Calculated properties

tetragonal ordered Hf0.5Zr0.5O2 (I4_1/a, tetragonal) (-1% biaxial strain parallel to (001)) was studied in PBEsol, where its volume equals 11 Å³/atom. cubic LiLaNiSi (F-43m, cubic) was studied in MACE-MPA-0 (machine-learned potential), where its volume equals 17 Å³/atom. Within PET-MAD-S 1.6 (machine-learned potential), orthorhombic Nb2C3 (Cmcm, orthorhombic) is found to have a lowest optical phonon at the zone centre (negative if imaginary) of -201.0 cm⁻¹. Co5Pd4Ni (P3m1) (+2% uniaxial strain along [1-100], other dimensions held) was studied in EAM (force field), where its energy relative to the unstrained cell equals 4.063 meV/atom and its uniaxial stress, positive in tension equals 4.970 GPa.